PBE0-D3(BJ)//ωB97X-D3(BJ) run on the product complex of the gas-phase abstraction CoCl2 + SiCl3 → CoCl + SiCl4, triplet (remark: not checked against measurements) finished: ΔH(298 K) relative to separated reactants = -128.3 kJ/mol
PBE0-D3(BJ)//ωB97X-D3(BJ) run on entrance-channel complex of the gas-phase RuF5 + Al(C2H5)3 → Ru(C2H5)F4 + Al(C2H5)2F exchange reaction, quartet (remark: not checked against measurements) finished: ΔH(298 K) relative to separated reactants = -247.0 kJ/mol